Task: estimate the PBE result for ScYGaN3 (P3m1) (remark: without LO-TO splitting).
Answer: highest phonon wavenumber at q = 0 (without LO–TO splitting) 605 cm⁻¹

Task: estimate the PBEsol result for hexagonal titanium diboride (remark: without LO-TO splitting).
Answer: highest phonon wavenumber at q = 0 (without LO–TO splitting) 900 cm⁻¹

Q: What does PBEsol give for YB2 (P6/mmm) (on the lattice of ScB2)?
A: The density of states N(E) averaged over approximately E_F ± 0.2 eV is 0.410 states/eV per atom and the ⟨v_F⟩ is 5.363 10⁵ m/s.

Q: What does PBEsol give for A15 Nb3Pb (Pm-3n)?
A: The highest zone-center phonon frequency of the computed cell is 189.7 cm⁻¹.

Task: estimate the PBEsol result for MoSi2C3 (P3m1).
Answer: incompressibility 225 GPa

Q: What does PBEsol give for TiWIrAl (F-43m)?
A: The density of states N(E) averaged over approximately E_F ± 0.2 eV is 1.026 states/eV per atom, the ⟨v_F⟩ is 3.239 10⁵ m/s, the Voigt–Reuss–Hill shear modulus is 84.77 GPa, the Hill-averaged Young's modulus is 226.0 GPa, the elastic tensor component C11 is 297.7 GPa and the elastic tensor component C12 is 189.8 GPa.

Task: estimate the mBJ result for ScInN2 (P-4m2).
Answer: hole conductivity effective mass (directional harmonic mean) 1.166 mₑ

Q: What does PBEsol give for AgPt (P4/mmm)?
A: The calculated density is 16.00 g/cm3, the average nearest-neighbour interatomic distance is 2.747 Å, the average distance d_avg from Pt to the 12 nearest atoms is 2.814 Å and the average distance d_avg from Ag to the 12 nearest atoms is 2.814 Å.

Q: What does PBEsol give for BeZnSeTe (R3m) (+3% uniaxial strain along [0001])?
A: The incompressibility is 58 GPa.

Task: estimate the r2SCAN result for BaAlGe (P-6m2).
Answer: Debye temperature Θ_D from the average sound velocity 307.4 K

Task: estimate the PET-OMat-S (machine-learned potential) result for α-titanium (-1.5% biaxial strain in the (0001) plane).
Answer: energy difference ΔE with respect to the unstrained lattice 4.789 meV/atom and average in-plane stress (σ_xx + σ_yy)/2 (tensile > 0) -2.841 GPa

Task: estimate the PBEsol result for AlBNP (P3m1) (-1% uniaxial strain along [11-20]).
Answer: incompressibility 175 GPa

Task: estimate the MACE-MPA-0+D3(BJ) (machine-learned potential) result for rutile tin(IV) oxide (P42/mnm) (-3% biaxial strain in the (001) plane, other dimensions held).
Answer: energy difference ΔE with respect to the unstrained lattice 29.70 meV/atom and average in-plane stress (σ_xx + σ_yy)/2 (tensile > 0) -14.13 GPa

Q: What does PBEsol give for CsCl-type SiRu (Pm-3m)?
A: The incompressibility is 278 GPa.

Q: What does PET-OMAD-S (machine-learned potential) give for rhombohedral potassium metaniobate (+0.5% uniaxial strain along [0001])?
A: The energy difference ΔE with respect to the unstrained lattice is 0.202 meV/atom and the axial stress under uniaxial loading (tensile positive) is 0.985 GPa.

Q: What does PET-OMAD-S (machine-learned potential) give for C15 HfNi2 (Fd-3m)?
A: The Voigt–Reuss–Hill shear modulus is 80.41 GPa, the Hill-averaged Young's modulus is 208.9 GPa, the elastic tensor component C11 is 258.7 GPa, the elastic tensor component C12 is 130.4 GPa, the elastic tensor component C44 is 93.54 GPa and the ν_H is 0.299.